First-principles data

Compound  Space group  Method  Result
Zr₁₀AlSnSb₄  I422  r²SCAN  density of states at the Fermi level 0.59 per eV per atom
Li₂HgMnBr₆  R3  r²SCAN+U+rVV10  net spin moment 0.00 μ_B/atom
Li₃NpPu₂Se₆  C2/m  r²SCAN  spontaneous magnetization 0.55 T
Ba3TiMo2O9  C2  r²SCAN+U  heat of formation -2.90 eV atom⁻¹
Y₂Ni₂Sn₃  Cmcm  r²SCAN  plasma energy ħω_p 2.49 eV; rms electron group velocity at EF 3.17 ×10⁵ m/s; bulk resistivity × electron mean free path 27.7 ×10⁻¹⁶ Ω m²; minimum plasma frequency 2.32 eV; maximum plasma frequency 2.80 eV; ρλ along the most favorable axis 23.0 ×10⁻¹⁶ Ω m²
Ni₃CoSe₂S₂  Cmm2  r²SCAN  principal component of the electric field gradient at the sulfur site 1.88 ×10²¹ V/m²; quadrupole asymmetry parameter for sulfur 0.10; magnitude of the S quadrupole coupling constant 3.15 MHz; highest S NQR frequency 1.58 MHz
(ClO2)NbF6  Pmmn  r²SCAN+rVV10  splitting of the top two valence bands 0.00 eV
Hf₂C  Pnma  r²SCAN  optical reflectivity R at 450 nm 35 %; optical reflectivity R at 550 nm 36 %; optical reflectivity R at 633 nm 41 %; optical reflectivity R at 650 nm 43 %
LaBiO₂Se  P2₁/m  r²SCAN shifted to the HSE06 gap  static index of refraction (electronic only) 2.51; ion-clamped dielectric constant 6.32; index of refraction at 589 nm 2.68; long-wavelength birefringence 0.104; optical birefringence at 589 nm 0.117; V-number 12
Ba₂NiRuO₆  Fm-3m  r²SCAN+U  shear modulus G 70.7 GPa; elastic modulus 182 GPa; Poisson ratio 0.29; density 6.82 g/cm³; bulk modulus (K) 143 GPa; Ranganathan–Ostoja-Starzewski anisotropy index 0.33
CsRb₂PbBr₅  Immm  r²SCAN+rVV10  mean atoms-in-molecules (AIM) charge on Cs 0.89 e; mean atoms-in-molecules (AIM) charge on Rb 0.85 e; mean atoms-in-molecules (AIM) charge on Pb 1.16 e; mean atoms-in-molecules (AIM) charge on Br -0.75 e
AgMg2NpO6  R3  r²SCAN  energy above the convex hull 93 meV/atom; cohesive energy Ec 5.12 eV atom⁻¹; density 6.60 g/cm³; energy of formation including the spin-orbit interaction -2.393 eV atom⁻¹
NaCuZnF₆  P-31c  r²SCAN  magnitude of the Cu quadrupole coupling constant 0.762 MHz; highest Cu NQR frequency 0.381 MHz; principal component of the electric field gradient at the zinc site 2.41 ×10²¹ V/m²; quadrupole asymmetry parameter for zinc 0.00; magnitude of the Zn quadrupole coupling constant 7.12 MHz; highest Zn NQR frequency 2.14 MHz
Lu(HSeO₃)(SeO₃)·2H₂O  P2₁2₁2₁  r²SCAN+rVV10  energy above the convex hull 0.0 meV/atom; cohesive energy Ec 4.27 eV atom⁻¹; density 4.45 g/cm³
C₂₀H₂₄Cl₄N₂O₄Pd  P-1  r²SCAN+rVV10 shifted to the HSE06 gap  E_onset (direct absorption, α = 1/μm) 3.11 eV; calculated onset–gap separation (E_onset − E_gap) 0.17 eV; E_onset (direct absorption, α = 10/μm) 3.47 eV; absorption coefficient at 589 nm from direct transitions 0.00 per μm; ideal solar cell efficiency η (thickness L = 0.5 μm, direct absorption) 3.5 %
La2ZrN2S2  I4/mmm  r²SCAN  N 2p electron count per atom (filled states) 4.1; occupied N 2p band centre relative to the VBM -2.33 eV; S 3p electron count per atom (filled states) 4.7; occupied S 3p band centre relative to the VBM -2.94 eV